Calculated properties

When monoclinic Ga1 N4 Sc3 (P2/m, No. 10) is calculated with DFT-r2SCAN, the magnetic moment per atom is 0.00 μ_B/atom. We ran r2SCAN+U on Ni3ZrO5 (P3) and found that its highest magnetic moment on any atom is 1.68 μB, its magnetic polarization J is 0.00 T and its energy change from FM to the most stable non-FM ordering is -62 meV per magnetic atom. When tetragonal Nb2 O3 V1 (P4/mmm, No. 123) is calculated with r2SCAN+rVV10 (remark: the magnetic order is undecided), the magnetic moment per atom is 0.00 μ_B/atom. We ran DFT-r2SCAN on Fe3Rh4Cd (Im-3m) and found that its mass density is 10.12 g/cm3, its energy above the convex hull of competing phases is 99 meV per atom, its cohesion energy is 4.76 eV atom⁻¹ and its DOS at EF is 0.31 per eV per atom. When hexagonal As1 Hg1 Na1 (P-62m, No. 189) is calculated with r2SCAN+rVV10, the mean atomic volume is 22.2 Å³ per atom. We ran DFT-r2SCAN on Y2ZnS4 (Pnma) and found that its formation energy is -1.98 eV atom⁻¹. We ran DFT-r2SCAN on triclinic Ge1 In1 (P-1, No. 2) and found that its magnetic moment per atom is 0.00 μ_B/atom. When monoclinic Ge1 S7 Ta1 W1 (P2/m, No. 10) is calculated with r2SCAN+rVV10, the formation energy is -0.74 eV atom⁻¹. We ran r2SCAN+rVV10 on cubic Cd3 Hg1 Te4 (P-43m, No. 215) and found that its formation energy is -0.42 eV atom⁻¹. When the trigonal Cu1 Ga2 Mn3(10-12) surface (P-3m1, No. 164) is calculated with DFT-r2SCAN, the surface energy σ is 1.25 J m⁻². We ran r2SCAN+D4 on trigonal S1 Te1 (P3_121, No. 152) and found that its formation energy is 0.05 eV atom⁻¹. We ran r2SCAN+rVV10 on orthorhombic Be1 N2 Sn2 (Pmc2_1, No. 26) and found that its mass density is 6.02 g/cm3, its energy above the convex hull of competing phases is 222 meV per atom, its cohesion energy is 4.29 eV atom⁻¹ and its DOS at EF is 0.22 per eV per atom. We ran r2SCAN+rVV10 on LiAlHO (Cm) and found that its formation energy is -1.59 eV atom⁻¹. We ran DFT-r2SCAN on tetragonal Ba3 Fe1 N4 Ti1 (P4/nmm, No. 129) and found that its mean atomic volume is 19.1 Å³ per atom. We ran DFT-r2SCAN on the tetragonal N8 Na1 Sr3 Ti2 V2(001) surface (P4mm, No. 99) and found that its surface energy σ is 0.62 J m⁻². When hexagonal N6 Nb5 (P6_3/mcm, No. 193) is calculated with PBEsol+DMFT at 600 K, the minimum of the magnetic-ion character at the VBM and at the CBM (DMFT, 0 if gapless or if the gap is set by a wide band) is 0.00 %. When Ca2MgS3 (Pnma) is calculated with DFT-r2SCAN, the formation energy is -2.04 eV atom⁻¹. We ran r2SCAN+U on orthorhombic NiFe2O4 (diiron nickel tetraoxide) (I2_12_12_1, No. 24) and found that its formation energy is -1.58 eV atom⁻¹. Experiment gives NiFe2O4 (trevorite, Fd-3m) a formation enthalpy of -1070.5 kJ/mol (298 K). We ran DFT-r2SCAN on rhombohedral Ba1 O3 V1 (R-3m, No. 166) and found that its lowest zone-center optical mode frequency found in either magnetic configuration is -581 cm⁻¹. When tetragonal Ba3 Ni2 O6 (I4/mmm, No. 139) is calculated with DFT-r2SCAN, the mean atomic volume is 14.9 Å³ per atom. When Sc2RhIr11Sn2B2 (Cm) is calculated with DFT-r2SCAN, the mass density is 16.41 g/cm3, the energy above the convex hull of competing phases is 27 meV per atom, the cohesion energy is 6.66 eV atom⁻¹ and the DOS at EF is 0.37 per eV per atom. When rhombohedral Al1 As1 O6 Zn2 (R3, No. 146) is calculated with r2SCAN+rVV10, the mass density is 5.71 g/cm3, the energy above the convex hull of competing phases is 18 meV per atom and the cohesion energy is 4.76 eV atom⁻¹. We ran DFT-PBEsol on orthorhombic Ge1 O2 Ti2 (Pmmn, No. 59) and found that its mean atomic volume is 11.4 Å³ per atom. We ran DFT-r2SCAN on the monoclinic Na3 Nb4 O24 Sr5 V4(010) surface (C2, No. 5) and found that its surface energy σ is 1.21 J m⁻².